At the DFT-r2SCAN level, Sc4IrZn (F-43m) shows an electric field gradient (EFG) V_zz at zinc nuclei of 0.74 ×10²¹ V/m², an electric field gradient asymmetry η at the zinc nucleus of 0.00, a magnitude of the Zn quadrupole coupling constant of 2.17 MHz and a highest Zn NQR frequency of 0.651 MHz.
At the r²SCAN+rVV10 level, YScSbTe (R3m) shows an electric field gradient (EFG) V_zz at yttrium nuclei of -1.86 ×10²¹ V/m², an electric field gradient asymmetry η at the yttrium nucleus of 0.00, an electric field gradient (EFG) V_zz at scandium nuclei of -0.15 ×10²¹ V/m², an electric field gradient asymmetry η at the scandium nucleus of 0.00, a magnitude of the Sc quadrupole coupling constant of 0.802 MHz and a highest Sc NQR frequency of 0.172 MHz.
According to r²SCAN+U, MoMnTlF₆ (P3̄1c, #163) has an electric field gradient (EFG) V_zz at thallium nuclei of -5.25 ×10²¹ V/m², an electric field gradient asymmetry η at the thallium nucleus of 0.00, an electric field gradient (EFG) V_zz at manganese nuclei of 2.35 ×10²¹ V/m², an electric field gradient asymmetry η at the manganese nucleus of 0.00, a magnitude of the Mn quadrupole coupling constant of 18.8 MHz and a highest Mn NQR frequency of 5.63 MHz.
At the DFT-r2SCAN level, Na3ScRh2O6 (C2/m) shows an electric field gradient (EFG) V_zz at scandium nuclei of 2.44 ×10²¹ V/m², an electric field gradient asymmetry η at the scandium nucleus of 0.08, a magnitude of the Sc quadrupole coupling constant of 13.0 MHz, a highest Sc NQR frequency of 2.78 MHz, an electric field gradient (EFG) V_zz at rhodium nuclei of -1.40 ×10²¹ V/m² and an electric field gradient asymmetry η at the rhodium nucleus of 0.01.
According to DFT-r2SCAN, Ir₅WV₂ (Pbam, #55) has an electric field gradient (EFG) V_zz at vanadium nuclei of 0.53 ×10²¹ V/m², an electric field gradient asymmetry η at the vanadium nucleus of 0.41, a magnitude of the V quadrupole coupling constant of 0.662 MHz, a highest V NQR frequency of 0.140 MHz, an electric field gradient (EFG) V_zz at tungsten nuclei of -4.92 ×10²¹ V/m² and an electric field gradient asymmetry η at the tungsten nucleus of 0.82.
At the r²SCAN+U level, MoSrO₃ (P4/mmm, #123) shows an electric field gradient (EFG) V_zz at strontium nuclei of -1.87 ×10²¹ V/m², an electric field gradient asymmetry η at the strontium nucleus of 0.00, a magnitude of the Sr quadrupole coupling constant of 13.8 MHz, a highest Sr NQR frequency of 2.30 MHz, an electric field gradient (EFG) V_zz at molybdenum nuclei of 2.42 ×10²¹ V/m² and an electric field gradient asymmetry η at the molybdenum nucleus of 0.00.
According to r²SCAN+rVV10, 1T-Nb₂CS₂ has an electric field gradient (EFG) V_zz at sulfur nuclei of -2.62 ×10²¹ V/m², an electric field gradient asymmetry η at the sulfur nucleus of 0.00, a magnitude of the S quadrupole coupling constant of 4.39 MHz and a highest S NQR frequency of 2.20 MHz.
At the r²SCAN+U level, PdNiF₆ (Fm3̄m, #225) shows an electric field gradient (EFG) V_zz at nickel nuclei of 0.01 ×10²¹ V/m², an electric field gradient asymmetry η at the nickel nucleus of 0.00, a magnitude of the Ni quadrupole coupling constant of 0.041 MHz, a highest Ni NQR frequency of 0.020 MHz, an electric field gradient (EFG) V_zz at fluorine nuclei of 26.5 ×10²¹ V/m² and an electric field gradient asymmetry η at the fluorine nucleus of 0.00.
According to r²SCAN+rVV10, RbFr₂AsCl₆ (Fm3̄m, #225) has an electric field gradient (EFG) V_zz at francium nuclei of 0.00 ×10²¹ V/m², an electric field gradient (EFG) V_zz at rubidium nuclei of 0.00 ×10²¹ V/m², an electric field gradient (EFG) V_zz at arsenic nuclei of 0.00 ×10²¹ V/m², an electric field gradient (EFG) V_zz at chlorine nuclei of 12.1 ×10²¹ V/m², an electric field gradient asymmetry η at the chlorine nucleus of 0.00 and a magnitude of the Cl quadrupole coupling constant of 23.9 MHz.
At the DFT-r2SCAN level, AlGa₂ZnCa (I4̄m2, #119) shows an electric field gradient (EFG) V_zz at aluminum nuclei of -1.58 ×10²¹ V/m², an electric field gradient asymmetry η at the aluminum nucleus of 0.00, a magnitude of the Al quadrupole coupling constant of 5.60 MHz and a highest Al NQR frequency of 1.68 MHz.
According to r²SCAN+rVV10, SnCuLaSe₃ (P2₁/m, #11) has an electric field gradient (EFG) V_zz at lanthanum nuclei of -4.01 ×10²¹ V/m², an electric field gradient asymmetry η at the lanthanum nucleus of 0.77, a magnitude of the La quadrupole coupling constant of 20.0 MHz, a highest La NQR frequency of 4.01 MHz, an electric field gradient (EFG) V_zz at copper nuclei of 1.88 ×10²¹ V/m² and an electric field gradient asymmetry η at the copper nucleus of 0.57.
According to r²SCAN+rVV10, InCuY₂Se₄ (Cmcm, #63) has an electric field gradient (EFG) V_zz at indium nuclei of 3.28 ×10²¹ V/m², an electric field gradient asymmetry η at the indium nucleus of 0.30, a magnitude of the In quadrupole coupling constant of 61.2 MHz and a highest In NQR frequency of 10.1 MHz.
At the r²SCAN+U+rVV10 level, MnHgNa₂Br₆ (R3, #146) shows an electric field gradient (EFG) V_zz at manganese nuclei of 0.25 ×10²¹ V/m², an electric field gradient asymmetry η at the manganese nucleus of 0.08, a magnitude of the Mn quadrupole coupling constant of 2.03 MHz and a highest Mn NQR frequency of 0.609 MHz.
At the r²SCAN+rVV10 level, Cs2PdSe8 (I41/acd) shows an electric field gradient (EFG) V_zz at cesium nuclei of 8.31 ×10²¹ V/m², an electric field gradient asymmetry η at the cesium nucleus of 0.41, a magnitude of the Cs quadrupole coupling constant of 0.689 MHz and a highest Cs NQR frequency of 0.145 MHz.
At the DFT-r2SCAN level, IrYGe (Pnma, #62) shows an electric field gradient (EFG) V_zz at yttrium nuclei of -3.65 ×10²¹ V/m², an electric field gradient asymmetry η at the yttrium nucleus of 0.55, an electric field gradient (EFG) V_zz at germanium nuclei of 4.34 ×10²¹ V/m², an electric field gradient asymmetry η at the germanium nucleus of 0.55, a magnitude of the Ge quadrupole coupling constant of 20.6 MHz and a highest Ge NQR frequency of 3.35 MHz.
At the r²SCAN+U+rVV10 level, VFrCl₃ (P6₃/mmc, #194) shows an electric field gradient (EFG) V_zz at chlorine nuclei of -6.25 ×10²¹ V/m², an electric field gradient asymmetry η at the chlorine nucleus of 0.47, a magnitude of the Cl quadrupole coupling constant of 12.3 MHz and a highest Cl NQR frequency of 6.39 MHz.
At the r²SCAN+U level, Al₂MnTeO₈ (Cmmm, #65) shows an electric field gradient (EFG) V_zz at manganese nuclei of -7.67 ×10²¹ V/m², an electric field gradient asymmetry η at the manganese nucleus of 0.16, a magnitude of the Mn quadrupole coupling constant of 61.2 MHz, a highest Mn NQR frequency of 18.3 MHz, an electric field gradient (EFG) V_zz at aluminum nuclei of 2.00 ×10²¹ V/m² and an electric field gradient asymmetry η at the aluminum nucleus of 0.50.
According to DFT-r2SCAN, Co₄ScGe₆ (I4̄2m, #121) has an electric field gradient (EFG) V_zz at scandium nuclei of 4.46 ×10²¹ V/m², an electric field gradient asymmetry η at the scandium nucleus of 0.00, a magnitude of the Sc quadrupole coupling constant of 23.8 MHz, a highest Sc NQR frequency of 5.09 MHz, an electric field gradient (EFG) V_zz at cobalt nuclei of -3.24 ×10²¹ V/m² and an electric field gradient asymmetry η at the cobalt nucleus of 0.04.
At the DFT-r2SCAN level, Sr2Mg6RhIr (Fm-3m) shows an electric field gradient (EFG) V_zz at strontium nuclei of 0.00 ×10²¹ V/m², an electric field gradient (EFG) V_zz at magnesium nuclei of -3.55 ×10²¹ V/m², an electric field gradient asymmetry η at the magnesium nucleus of 0.00, a magnitude of the Mg quadrupole coupling constant of 17.1 MHz, a highest Mg NQR frequency of 5.13 MHz and an electric field gradient (EFG) V_zz at rhodium nuclei of 0.00 ×10²¹ V/m².
According to DFT-r2SCAN, Sr2PdPt3Ge4 (P-4m2) has an electric field gradient (EFG) V_zz at strontium nuclei of 1.24 ×10²¹ V/m², an electric field gradient asymmetry η at the strontium nucleus of 0.70, a magnitude of the Sr quadrupole coupling constant of 9.13 MHz, a highest Sr NQR frequency of 1.46 MHz, an electric field gradient (EFG) V_zz at palladium nuclei of 6.41 ×10²¹ V/m² and an electric field gradient asymmetry η at the palladium nucleus of 0.00.
According to r²SCAN+rVV10, TaCuFr₂S₄ (Fddd, #70) has an electric field gradient (EFG) V_zz at francium nuclei of -10.9 ×10²¹ V/m², an electric field gradient asymmetry η at the francium nucleus of 0.90, an electric field gradient (EFG) V_zz at copper nuclei of -1.39 ×10²¹ V/m², an electric field gradient asymmetry η at the copper nucleus of 0.18, a magnitude of the Cu quadrupole coupling constant of 7.38 MHz and a highest Cu NQR frequency of 3.71 MHz.
At the DFT-r2SCAN level, BiMg₇ (Fm3̄m, #225) shows an electric field gradient (EFG) V_zz at bismuth nuclei of 0.00 ×10²¹ V/m².
According to DFT-r2SCAN, GaFe₅Ta₂B₂ (P4/mbm, #127) has an electric field gradient (EFG) V_zz at tantalum nuclei of 15.3 ×10²¹ V/m², an electric field gradient asymmetry η at the tantalum nucleus of 0.08, a magnitude of the Ta quadrupole coupling constant of 1172 MHz, a highest Ta NQR frequency of 251 MHz, an electric field gradient (EFG) V_zz at gallium nuclei of 1.66 ×10²¹ V/m² and an electric field gradient asymmetry η at the gallium nucleus of 0.49.
At the DFT-r2SCAN level, IrRh₂W (Cmcm, #63) shows an electric field gradient (EFG) V_zz at tungsten nuclei of -6.71 ×10²¹ V/m², an electric field gradient asymmetry η at the tungsten nucleus of 0.37, an electric field gradient (EFG) V_zz at rhodium nuclei of -1.86 ×10²¹ V/m² and an electric field gradient asymmetry η at the rhodium nucleus of 0.94.
At the r²SCAN+rVV10 level, SrKBr₃ (R3̄, #148) shows an electric field gradient (EFG) V_zz at potassium nuclei of 0.46 ×10²¹ V/m², an electric field gradient asymmetry η at the potassium nucleus of 0.00, a magnitude of the K quadrupole coupling constant of 0.668 MHz, a highest K NQR frequency of 0.334 MHz, an electric field gradient (EFG) V_zz at strontium nuclei of 0.60 ×10²¹ V/m² and an electric field gradient asymmetry η at the strontium nucleus of 0.00.
At the DFT-r2SCAN level, Zr₂HfLi₆N₆ (P3̄1m, #162) shows an electric field gradient (EFG) V_zz at nitrogen nuclei of 0.40 ×10²¹ V/m², an electric field gradient asymmetry η at the nitrogen nucleus of 0.45, a magnitude of the N quadrupole coupling constant of 0.200 MHz and a highest N NQR frequency of 0.173 MHz.
According to DFT-r2SCAN, BaCsSbF₆ (P3, #143) has an electric field gradient (EFG) V_zz at cesium nuclei of 11.2 ×10²¹ V/m², an electric field gradient asymmetry η at the cesium nucleus of 0.00, a magnitude of the Cs quadrupole coupling constant of 0.926 MHz, a highest Cs NQR frequency of 0.198 MHz, an electric field gradient (EFG) V_zz at barium nuclei of -18.9 ×10²¹ V/m² and an electric field gradient asymmetry η at the barium nucleus of 0.00.
At the DFT-r2SCAN level, Sn₄Pt₂Sr (Pnma, #62) shows an electric field gradient (EFG) V_zz at strontium nuclei of 3.15 ×10²¹ V/m², an electric field gradient asymmetry η at the strontium nucleus of 0.43, a magnitude of the Sr quadrupole coupling constant of 23.3 MHz and a highest Sr NQR frequency of 3.82 MHz.
At the r²SCAN+U level, Sr2MgFeO6 (Fm-3m) shows an electric field gradient (EFG) V_zz at strontium nuclei of 0.00 ×10²¹ V/m², an electric field gradient (EFG) V_zz at magnesium nuclei of 0.00 ×10²¹ V/m², an electric field gradient (EFG) V_zz at iron nuclei of 0.00 ×10²¹ V/m², an electric field gradient (EFG) V_zz at oxygen nuclei of 7.21 ×10²¹ V/m², an electric field gradient asymmetry η at the oxygen nucleus of 0.00 and a magnitude of the O quadrupole coupling constant of 4.47 MHz.
At the r²SCAN+rVV10 level, RhCdRbCl₆ (P312, #149) shows an electric field gradient (EFG) V_zz at rubidium nuclei of -3.62 ×10²¹ V/m², an electric field gradient asymmetry η at the rubidium nucleus of 0.00, a magnitude of the Rb quadrupole coupling constant of 11.7 MHz, a highest Rb NQR frequency of 5.85 MHz, an electric field gradient (EFG) V_zz at cadmium nuclei of 3.29 ×10²¹ V/m² and an electric field gradient asymmetry η at the cadmium nucleus of 0.00.
At the r²SCAN+rVV10 level, (H3O)HSO4 (P212121) shows an electric field gradient (EFG) V_zz at sulfur nuclei of 4.20 ×10²¹ V/m², an electric field gradient asymmetry η at the sulfur nucleus of 0.06, a magnitude of the S quadrupole coupling constant of 7.04 MHz and a highest S NQR frequency of 3.52 MHz.
According to DFT-r2SCAN, LaZrP2 (R-3m) has an electric field gradient (EFG) V_zz at lanthanum nuclei of -1.27 ×10²¹ V/m², an electric field gradient asymmetry η at the lanthanum nucleus of 0.00, a magnitude of the La quadrupole coupling constant of 6.34 MHz, a highest La NQR frequency of 1.36 MHz, an electric field gradient (EFG) V_zz at zirconium nuclei of -1.78 ×10²¹ V/m² and an electric field gradient asymmetry η at the zirconium nucleus of 0.00.